Calculated properties

According to hybrid DFT (HSE06), tetragonal YScTe in #129 has a DOS within ~0.4 eV of EF of 0.670 states/eV per atom.
At the hybrid DFT (HSE06) level, a neutral Al monovacancy in rhombohedral Mg2ScAu4Al in #166 (32-atom cell) shows a DOS within ~0.4 eV of EF of 0.351 states/eV per atom.